First-principles data

* gas-phase dissociative ionization e⁻ + MoO2EtCl → Mo(O)EtCl⁺ + O + 2 e⁻: B2GP-PLYP-D3(BJ)//ωB97X-D3(BJ) (remark: not checked against measurements) minimum energy thermochemically required for the reaction at 0 K 14.12 eV
* gallium(III) arsenide (space group F-43m), Si on Ga's site at the extrinsic stacking fault on (111), q = +1: r2SCAN (VASP) Q_Bader(Si), site nearest the fault plane 1.1 e, d_min(Si–As) at the site closest to the fault plane 2.394 Å, off-center displacement of Si at the site closest to the fault plane 0.01 Å, Bader charge of Si far from the fault 1.1 e, distance from Si to its nearest As neighbor in the bulk-like region far from the fault 2.397 Å, Si off-site displacement (far from the fault plane) 0.01 Å
* Al(N(CH3)2)2Cp adsorbed on Al-terminated Al3Ti(110): detailed balance with unit sticking on r2SCAN+rVV10//rev-vdW-DF2 (remark: the same calculation in rev-vdW-DF2 missed its lab check on binding energies) log10(kd/s⁻¹) for desorption at 200 °C -8.4, log10(kd/s⁻¹) for desorption at 300 °C -3.3, log10(kd/s⁻¹) for desorption at 400 °C 0.3
* Rh thermal ALD process [RhCl(CO)2]2/O2/H2 on Rh(211), doses: 10 Pa for 2 s then 100 Pa for 10 s then 100 Pa for 10 s, with 5 s purges: a mean-field microkinetic model on rev-vdW-DF2 (worse than guessing on published processes) (remark: this model missed its lab check; every site acts as a step edge in the model; the model has no sink for the precursor's carbon, so any that stays limits growth; unlimited, CVD-like growth from an endless supply of gas) net number of Rh atoms deposited per unit area per cycle at 300 °C 270 atoms/nm², net number of Rh atoms deposited per unit area per cycle at 400 °C 8800 atoms/nm²
* the gas-phase dissociative ionization e⁻ + TiCl2(NH2) → TiCl(NH2) + Cl⁺ + 2 e⁻: ωB97M-V//ωB97X-D3(BJ) (remark: not checked against measurements) minimum energy thermochemically required for the reaction at 0 K 17.76 eV
* a-In-Ga-O (cation ratio In:Ga = 2:1), In atom (neighbours O at 2.04, 2.06, 2.14, 2.28 and 2.30 Å; nearest metal Ga at 3.29 Å; 5.08 Å from the defect) at an O vacancy (charge +1; the missing O was bonded to 1 In and 2 Ga; nearest metals Ga at 2.1 Å, Ga at 2.5 Å, In at 2.6 Å, In at 3.3 Å and Ga at 3.3 Å): HSE06 on r2SCAN geometries (remark: a learned potential made the glass; it may ionize in a larger cell; this form is never the stable one in HSE06) spin-up minus spin-down s-electron count in the atomic PAW sphere 0.009 electrons, atomic p spin population (PAW sphere) 0.003 electrons, on-site d spin population (PAW sphere) 0.001 electrons
* surface-bound SiClI3 on IrSi (011) in the b < a < c axis setting, Si-terminated: RPBE//rev-vdW-DF2 (remark: the same calculation in rev-vdW-DF2 missed its lab check; some starts fell apart, so it may be short-lived) adsorption energy E_ads (negative = bound) 0.33 eV, formation energy (gas-phase reference states: HCl, SiH4, HI, H2) -2.07 eV
* surface-hydroxylated α-Al2O3(0001) with bridge-bonded OH at an areal density of 15.3 nm⁻², band of the O-H stretch of hydrogen-bonded OH bonded to two Al (the 2nd highest in wavenumber of 3 such; one mode per cell) at the reacting site after the step O-H* + SiMe3Cl → O-SiMe3* + HCl, cell covering 1.4 square nanometres: GGA-PBEsol (remark: the product may have lower forms) average length of the stretching bonds 0.977 Å
* Cs1 Cu4 S3 (space group P4/mmm), structure optimized with r2SCAN: r2SCAN + Boltzmann transport with a constant mean free path (remark: this method missed its lab check; so anisotropic that a polycrystal's value can lie far from the mean) low-field Hall coefficient R0 for H ∥ a at T = 295 K 4.26 ×10⁻¹⁰ m³/C, 295 K low-field ordinary Hall coefficient (B along c, electrons negative, holes positive) 7.81 ×10⁻¹⁰ m³/C, directionally averaged low-field Hall coefficient R0 at T = 295 K 5.45 ×10⁻¹⁰ m³/C
* a-Ga2O3, 12 non-hydroxyl O atoms (those within 4 Å of the defect) at interstitial H (charge -1; as a hydroxyl; nearest metals Ga at 2.6 Å, Ga at 2.6 Å, Ga at 2.8 Å, Ga at 2.8 Å and Ga at 2.9 Å): r²SCAN (remark: not checked against measurements; a learned potential made the glass; metals trap two of the electrons, and in HSE06 such forms are almost never as stable as charge +1; without the cell's charged background, about 0.2 eV higher per unit of positive charge) site-averaged initial-state O 1s CLBE shift relative to the same sites without the defect -0.06 eV
* a-InGaZnO (In:Ga:Zn = 2:2:1), O atom (neighbours Ga at 1.81 Å (which has 4 O), In at 2.01 Å (5 O), Zn at 2.07 Å (4 O)), defect-free, melt-quenched sample 4, broadened by 1 eV, energy scale aligned to the experimental peak of ZnO: LAK with a full core hole on r2SCAN geometries (remark: such values missed their lab check; a learned potential made the glass) O K-edge absorption onset at a cross section of 0.25 Mb 531.22 eV, O K-edge XAS intensity-weighted average energy (IWAE, 528–548 eV) 538.47 eV, energy position of peak 1 of 2 in the O K-edge X-ray absorption near-edge structure 535.2 eV, hν at the 2nd of 2 O K-edge absorption maxima 537.6 eV
* the gas-phase ion-pair formation e⁻ + SiMe2(OSiH3) → SiMe2⁺ + SiH3O⁻ + e⁻: r2SCAN-D4//ωB97X-D3(BJ) (remark: not checked against measurements) minimum energy thermochemically required for the reaction at 0 K 9.06 eV
* copper dialuminide (space group I4/mcm), dissolved Zr, chemical potentials bounded by the elemental phases or spontaneous vacancy formation, competing compounds not considered: PBEsol on r2SCAN geometries (remark: the same calculation in r2SCAN missed its lab check; this route is in doubt) equilibrium Ea for Al-vacancy-assisted diffusion from the ground-state site, Cu-rich 1.88 eV, Q (V_Al mechanism, equilibrium, Al-rich, from the most stable site) 2.15 eV
* Cu4 Ge4 Sc3 (space group Immm), crystal structure from r²SCAN, cell edges a, b, c in order of increasing length: HSE average Fermi velocity 7.38 ×10⁵ m/s
* bare RuAl (110) substrate, Cl atom (in ClGa; bonded to Ga) of reacted GaCl3 (split into ClGa (on Ru) and 2 × Cl (on Al and Ru)), coverage 1.00 × 10¹⁴ cm⁻²: PBEsol ΔSCF on r2SCAN+rVV10 geometries (remark: its lab check passed, but had no case like this; other products may be lower; a charge-transfer final state, so the main line may lie higher) Cl 2p3/2 binding energy (referenced to the Fermi level, calibrated to one measured line) 198.38 eV
* gas-phase ligand exchange Mo(CH2CHCH2)Cp(CO)2 + AlCl3 → MoCpCl(CO)2 + Al(CH2CHCH2)Cl2: transition-state theory with Eckart tunneling on ωB97M-V//ωB97X-D3(BJ) (remark: not checked against measurements; in ωB97M-V at 300 °C it's limited by the products' separation, so only an upper bound) log10 of the per-collision reaction probability at 100 °C in the high-pressure limit -18.4, log10 of the per-collision reaction probability at 200 °C in the high-pressure limit -14.1, log10 of the per-collision reaction probability at 300 °C in the high-pressure limit -11.2, log10 of the per-collision reaction probability at 400 °C in the high-pressure limit -9.3
* SiMe3F adsorbed on α-quartz SiO2(0001) with 9.7 geminal silanols per nm², coverage 0.70 × 10¹⁴ cm⁻², molecular state: r2SCAN+rVV10 (remark: this method missed its lab check) adsorption energy (negative if bound) -0.49 eV
* Al(CH2CHCH2)(CH3)* fragmentation step giving Al(CH2CHCH2)* + CH3* on a NiAl(110) slab with an Al/Ni mixed termination: harmonic transition-state theory on r2SCAN+rVV10//rev-vdW-DF2 (remark: the same calculation in rev-vdW-DF2 missed its lab check on barriers) decadic logarithm of the forward rate coefficient in s⁻¹ at 200 °C 5.9, decadic logarithm of the forward rate coefficient in s⁻¹ at 300 °C 7.1, decadic logarithm of the forward rate coefficient in s⁻¹ at 400 °C 7.9, base-10 logarithm of the per-site reverse rate constant in s⁻¹ at 300 °C and unit coverages 10.5
* SiH4 adsorbed on the Si-terminated TaSi2(10-12) surface: rev-vdW-DF2 (remark: this method missed its lab check; some starts fell apart, so it may be short-lived) adsorption energy E_ads (negative = bound) -0.81 eV
* a-InGaZnO (In:Ga:Zn = 3:1:2), In atom (bonded to 5 O; 3.03 Å from the defect) at an O vacancy holding two H (charge +2; as one H on metal and a hydroxyl; the missing O was bonded to 1 In, 1 Ga and 2 Zn; nearest metals Zn at 1.7 Å, Ga at 2.0 Å, Zn at 2.1 Å, In at 3.0 Å and Ga at 3.4 Å): HSE06 on r2SCAN geometries (remark: such values missed their lab check, which had only other elements; a learned potential made the glass; includes a lasting rearrangement of the glass) C_Q(¹¹⁵In) 412 MHz
* gaseous Mo(Me-amd)2, name: bis(N,N'-dimethylacetamidinato)molybdenum: ωB97M-V//ωB97X-D3(BJ) (remark: the ion is at best metastable) Mo 4d character of the excess-electron orbital in the rearranged anion 53 %, N 2p character of the excess-electron orbital in the rearranged anion 21 %, C 2p character of the excess-electron orbital in the rearranged anion 12 %, Mo 5s character of the excess-electron orbital in the rearranged anion 7 %, H 1s character of the excess-electron orbital in the rearranged anion 4 %, rms radius of the added electron's orbital after rearrangement of the anion 1.9 Å
* Ca1 In1 Pd1 (space group Pnma), DFT-r2SCAN optimised structure, b0 < a0 < c0: r2SCAN+SOC ballistic conductance per unit area across the (001) plane 0.334 ×10¹⁵ S/m², ballistic conductance per unit area across the (100) plane 0.379 ×10¹⁵ S/m², ballistic conductance per unit area across the (010) plane 0.540 ×10¹⁵ S/m², ballistic conductance per unit area across the (110) plane 0.531 ×10¹⁵ S/m², ballistic conductance per unit area across the (101) plane 0.373 ×10¹⁵ S/m², ballistic conductance per unit area across the (011) plane 0.513 ×10¹⁵ S/m²
* normal spinel magnesium aluminum oxide, Ga_Mg defect: r2SCAN with HSE06 band edges (remark: a further charge may be stable; this method missed its lab check) highest stable defect charge state 1 e, lowest charge state that is stable 0.00 e
* hydroxyl-covered monoclinic HfO2(-111) with OH densities of 2.3 nm⁻² (terminal) and 2.3 nm⁻² (bridging), F atom (bonded to Si; one of 2 alike) of intact adsorbed SiF4, coverage 0.76 × 10¹⁴ cm⁻²: PBEsol ΔSCF on r2SCAN+rVV10 geometries (remark: not checked against measurements) F 1s core-level shift (CLS) from the line of F bound to Si in gas-phase SiF4 -4.01 eV